DFT results

r²SCAN+rVV10 gives Ba3AlP3 (Pnma) an elastic stiffness C44 of 26.7 GPa, an elastic stiffness C55 of 23.3 GPa and an elastic stiffness C66 of 18.4 GPa.